With r2SCAN with HSE06 band edges, we obtain for the hydrogen self-interstitial in Sr(OH)₂ (space group #62) (at the allowed chemical potentials that minimize its formation energy) a charge-state +1 formation energy (E_F at the VB maximum) of -2.16 eV and a charge-state -1 formation energy (E_F at the VB maximum) of 5.82 eV. Calculations on a neutral scandium monovacancy in B2 ScAu (at the Sc-rich extreme) with r2SCAN meta-GGA yield a defect formation energy (no ionic relaxation) of 2.38 eV and a change in total magnetic moment of 0.0 μ_B. Calculations on Cl on S's site in NaLuS2 (space group R-3m) (in the growth that favours it most) with r2SCAN with HSE06 band edges (remark: further charges may be stable) yield a charge-state +1 formation energy (E_F at the VB maximum) of -2.31 eV and a charge-state 0 formation energy (E_F at the VB maximum) of 0.92 eV. With r2SCAN+rVV10, we obtain for Te₄O₉ (space group #148) an exfoliation energy per unit area of 31.6 meV/Å^2, an exfoliation energy of 91 meV/atom and an ionization potential (IP) of the isolated layer of 7.10 eV.